Simulation summary

sodium metagermanate [Cmc21]; GGA-PBEsol; directional harmonic mean hole mass ⟨1/mh*⟩⁻¹: 3.314 m₀
TiAsCl [P3m1]; LDA; directional harmonic mean hole mass ⟨1/mh*⟩⁻¹: 1.463 m₀; G_VRH: 26.46 GPa; Hill-averaged Young's modulus: 64.88 GPa; elastic stiffness constant C11: 117.0 GPa; elastic stiffness constant C12: 28.49 GPa